optB88-vdW//rev-vdW-DF2 gives Cl–H bond scission in adsorbed HCl on Ru(0001) with a Cl precoverage of 7.9 × 10^14 cm⁻² (lateral cell area: 1.02 nm²) (remark: not checked against measurements) an energy of reaction with all species adsorbed separately of -0.18 eV.
rev-vdW-DF2//r2SCAN+rVV10 gives the etch step *MoF4 + *F → MoF5(g) (the Mo is an adatom, and takes F from the terrace) on Mo(110) with 8.0 F per nm² on its terrace (1.12 nm² cell) (remark: not checked against measurements; its electronic state is in doubt; the product is barely a minimum) an E_rxn to the adsorbed product state of 0.57 eV.